Simulation summary

PBE gives Cu₃Ga (P6₃/mmc) (remark: doubtful) a density of states within about 0.4 eV of the Fermi energy of 0.269 states/eV per atom.